DFT results

tetragonal Ti₃CrNi₁₂ [P4/mmm] by r2SCAN -> average QTAIM atomic volume of Ti 8.8 Å3, average QTAIM atomic volume of Cr 9.9 Å3, average QTAIM atomic volume of Ni 12.1 Å3
orthorhombic RaVSeS₂ [Amm2] by r2SCAN+rVV10 -> magnetic moment at the V site 1.21 μB, magnetic moment at the Se site -0.12 μB
triclinic Cr₉(PO₄)₈ [P-1] by HSE06 -> maximum absolute site-projected moment within Cr spheres 3.21 μB
monoclinic BaAgNiF₆ [C2] by HSE06 -> calculated minimum direct band gap 2.40 eV
monoclinic Ga₂TiI₈ [C2/m] by r2SCAN+U+rVV10 -> Ga–I nearest-neighbor distance 2.52 angstrom, Ti–I nearest-neighbor distance 2.92 angstrom
tetragonal Y₂CuGa₂ [P4/mbm] by r2SCAN -> 4p-projected electron count per Ga site in the occupied bands 2.4, occupied Ga 4p band center relative to the Fermi level -1.99 eV
NbSeO5 [P1] by r2SCAN+rVV10 -> shear elastic modulus 31.4 GPa, Young's modulus of elasticity 76.3 GPa, ν 0.22, mass density 4.40 g/cm^3, hydrostatic bulk modulus 38.6 GPa, A^U 3.2
monoclinic Ba₂SrIn₂Bi₄ [C2/m] by r2SCAN+rVV10 -> plasma frequency ω_p 2.90 eV, root-mean-square Fermi velocity 7.70 ×10⁵ m/s, ρλ 46.8 ×10⁻¹⁶ Ω m², smallest principal plasma frequency 0.76 eV, largest intraband plasma frequency 3.58 eV, resistivity × MFP along the best axis 29.8 ×10⁻¹⁶ Ω m²
monoclinic Bi₃Sb₂ [Cm] by r2SCAN+rVV10 -> ρλ figure of merit along the worst transport axis 453 ×10⁻¹⁶ Ω m²
tetragonal Ca₂Rh₄ZnSn₃ [P-4m2] by r2SCAN -> lightness (L*) 81, CIE a* 0.00, b* value 5, metric chroma C*_ab 5
tetragonal LaNiAl₃ [I4mm] by r2SCAN -> interband part of Im ε(ω) at a photon energy of 3 eV 15, interband part of Im ε(ω) at a photon energy of 5 eV 9.6
orthorhombic Sn₂SeS [Pmc2₁] by r2SCAN+rVV10 -> ΔH_f -0.5 eV/atom
Nd2Co2Al [Immm] by r2SCAN -> magnitude of e²qQ/h at the Al site 7.20 MHz, highest Al NQR frequency 2.03 MHz
Ba3Au2Zn2As4 [P-3m1] by r2SCAN+rVV10 -> Zn–As nearest-neighbor distance 2.54 angstrom, Au–As nearest-neighbor distance 2.57 angstrom, Ba–As nearest-neighbor distance 3.29 angstrom
CH4CsN3 [Pnma] by r2SCAN with spin–orbit coupling -> band gap E_g including spin-orbit coupling (r2SCAN) 4.76 eV
tetragonal Mg₄ScS₅ [I4/mmm] by r2SCAN -> plasma frequency ω_p 2.58 eV, root-mean-square Fermi velocity 5.24 ×10⁵ m/s, ρλ 41.4 ×10⁻¹⁶ Ω m², smallest principal plasma frequency 0.43 eV, largest intraband plasma frequency 3.14 eV, resistivity × MFP along the best axis 27.9 ×10⁻¹⁶ Ω m²